Computed values

Crystal & Space group & System & Functional & Result \\
\hline
Mg3WN3 & Cmcm & O substituting for N (site 1 of 2), 8.33% O & HSE06 & computed HOMO-LUMO energy gap ΔEHL 0.000 eV \\
InAl2P2Sb & I-4m2 & - & LDA & conduction-band effective mass 0.15 mₑ \\